Computed values

## am-InGaZnO$_{4}$, Ga atom (bonded to 4 O; to 5 O without the defect; 2.49 Å from the defect) at an O vacancy holding two H (charge +2; as one H on metal and a hydroxyl; the missing O was bonded to 2 Ga and 1 Zn; nearest metals Ga at 2.0 Å, Zn at 2.1 Å, Ga at 2.5 Å, Ga at 3.1 Å and In at 3.4 Å)
HSE06 on r2SCAN geometries results
remark: such values missed their lab check; a learned potential made the glass
quadrupole coupling C_Q of ⁷¹Ga: 16.0 MHz

## the rock-salt TiC(001) / fcc Ir(111) junction, listed from the bottom up, matched at 11:16 surface cells, strained by up to 1%, each crystal's close-packed rows turned from the last one's by 4°
r²SCAN results
remark: an idealized interface
net Bader charge per area of the lower TiC: 1.4 e/nm²
net Bader charge per area of the upper Ir: -1.4 e/nm²

## 3C-SiC (space group F-43m) doped with 3.0×10²¹ cm⁻³ Sn occupying 6.25% of the Si sites, periodic array of neutral dopants, at the undoped r2SCAN lattice, no spin-orbit coupling
LAK on r2SCAN geometries results
remark: not checked against measurements
number of free carriers per dopant in the host's bands: 0.00

## a free-standing (-111) film of 5 cation layers cut from monoclinic (P21/c) HfO2, with 2 × (O replaced by NH) on each face per 44 Å² cell
r2SCAN+rVV10 results
remark: not checked against measurements
spacing between cation layers 1 and 2 (counted from the surface, mean of both faces): 3.104 Å
spacing between cation layers 2 and 3 (counted from the surface, mean of both faces): 3.147 Å

## clean (001) surface of silicon with 2×1 periodicity, neutral Ga atom on Si's site, 2.36 nm² cell
HSE06-D3(BJ)//r2SCAN+rVV10 results
remark: r2SCAN+rVV10 missed its lab check; its electronic state is in doubt; may include the trapping of the dopant's carrier
segregation energy from the ninth atomic layer to the top atomic layer (negative if favourable): -1.40 eV
segregation energy from the ninth atomic layer to the second atomic layer (negative if favourable): -0.76 eV
segregation energy from the ninth atomic layer to the third atomic layer (between the dimer rows) (negative if favourable): -0.60 eV
segregation energy from the ninth atomic layer to the third atomic layer (under a dimer row) (negative if favourable): -0.75 eV
segregation energy from the ninth atomic layer to the fourth atomic layer (between the dimer rows) (negative if favourable): -0.44 eV
segregation energy from the ninth atomic layer to the sixth atomic layer (negative if favourable): -0.21 eV

## a-Al$_{2}$O$_{3}$ slab with 7.2 surface OH per nm², reaction O-[C4H12NSi]* + MoO2Br2 → O-MoOBr2(O[C4H12NSi])* at a full inhibitor layer of bis(dimethylamino)dimethylsilane (bound by SiMe2(NMe2)2 + H* → SiC4H12N* + C2H7N; 1.8 per nm²), less one molecule per cell,, 1.11 nm² cell
r2SCAN+rVV10 results
remark: an unconfirmed saddle; one patch of a glass that a learned potential made; other bonds change too; the slab has a lower form
Bader charge of the reacting Si atom at the transition state: 3.08 e
Bader charge of the reacting Mo atom at the transition state: 2.48 e

## a-InGaZnO (In:Ga:Zn = 2:3:1), 102 O atoms, defect-free, quenched sample 1
LAK on r2SCAN geometries results
remark: such values missed their lab check; a learned potential made the glass
mean size of the quadrupole coupling C_Q of ¹⁷O (over all): 3.96 MHz
mean size of the quadrupole coupling C_Q of ¹⁷O (over the 66 bonded to 3 metals): 4.61 MHz
mean size of the quadrupole coupling C_Q of ¹⁷O (over the 35 bonded to 4 metals): 2.73 MHz

## polar orthorhombic (Pca21) Hf0.5Zr0.5O2 with Gd on 6.25% of the cation sites and compensating vacancies on 1.56% of the O sites, (111) film at +1% biaxial strain, one quasi-random Hf15Zr15Gd2O63 cell, single domain, axis 1 the long one and 3 along the polarization as counted from fluorite
LDA results
remark: not checked against measurements
elastic constant C11: 369 GPa
elastic constant C22: 380 GPa
elastic constant C33: 372 GPa
elastic constant C23: 126 GPa
elastic constant C13: 119 GPa
elastic constant C12: 149 GPa